Computed values

When solute P at the Σ9 (111)/(1̄1̄5) asymmetric grain boundary ([11̄0] tilt axis) in fcc copper (solute swapped for a Cu atom 2.4 Å from the plane of the boundary, one per 1.00 nm² of boundary area) is calculated with r2SCAN (remark: this method missed its lab check), the impurity segregation energy with respect to the substitutional position in bulk Cu (negative = attractive) is -0.35 eV.